formula & symmetry & case & method & remark & result \\
\hline
In3 Pd2 & P$\bar{3}$m1 & under biaxial strain of -3% in the (10$\bar{1}$0) plane, other dimensions fixed & r²SCAN & - & density of states within about 0.2 eV of the Fermi level 0.256 states/eV per atom; mean in-plane stress, positive in tension -8.996 GPa \\
Ga2 Li2 S6 Si1 & Cc & - & r2SCAN+D3(BJ)-ATM & - & calculated smallest direct gap 2.995 eV \\
ordered Cd$_{0.25}$Zn$_{0.75}$S$_{0.25}$Se$_{0.75}$ & Cm & - & r²SCAN & - & formation energy -0.84 eV/atom \\
Hf4CB & I41md & - & r2SCAN+rVV10 & - & formation energy -0.54 eV/atom \\
Al4 Pd5 Y1 & P4/mmm & - & HISS & doubtful & density of states within about 0.2 eV of the Fermi level 0.295 states/eV per atom \\
Al5 Co1 Ni1 Ti4 & Pm & (010) in-plane biaxial strain of -1% & r²SCAN & - & longest distance from Ni to its first shell of neighbours 2.554 Å; strain normal to the (010) plane 0.787 % \\
YCoZn4 & F-43m & at 7.5 GPa & PBE0 & - & calculated smallest direct gap 1.306 eV \\
Fe1 Ge1 Pb1 & Pbcm & - & MS-PBEl & - & calculated band gap 0.00 eV \\
O1 Pb1 & Fm$\bar{3}$m & at the lattice parameters of BaO & N12 & - & shear modulus (Hill average) 20.86 GPa; Young's modulus (Hill average) 53.09 GPa; elastic constant C11 51.68 GPa; elastic constant C12 32.51 GPa; elastic constant C44 34.86 GPa; Poisson's ratio (Hill average) 0.273 \\
Ti5V2 & R-3m & - & PET-OMat-S (machine-learned potential) & - & formation energy 0.08 eV/atom \\
In4AlP4Sb & Imm2 & -3% biaxial strain in the (001) plane & GGA-PBEsol & - & onset of strong absorption (10 per μm) 2.099 eV; reflectance at 589 nm 36.54 %; refractive index at 589 nm 3.997; refractive index at 193 nm 1.036; extinction coefficient at 193 nm 2.388 \\
Nb3VO8F4 & Pmm2 & - & GGA-PBEsol & - & volume 14.5 Å³/atom \\
Fe1 La2 Rh4 Sb3 & P$\bar{4}$m2 & - & PET-OMat-S (machine-learned potential) & - & formation energy -0.72 eV/atom \\
Al1 Ir6 Li5 & Immm & - & GGA-PBEsol & - & volume 12.0 Å³/atom \\
SiN & Pnnm & at 8 GPa & HSEsol & - & calculated band gap 2.61 eV \\
Fe2 Si1 & P$\bar{6}$2m & - & TM & - & volume 11.2 Å³/atom \\